Computed values

O$_{11}$SrTa$_{4}$ (space group P6$_{3}$22) | TPSS (remark: doubtful: it includes the strain energy of another functional's geometry) | energy of formation -2.96 eV per atom
Ba$_{2}$Fe$_{3}$O$_{8}$Y (space group P4/mmm), Br$_{O}$ defect (site 1 of 3), x_Br = 12.5% | hybrid DFT (HSE06) (remark: not the ground state) | net spin moment of the cell 14 μB | largest spin moment on one atom 3.969 μB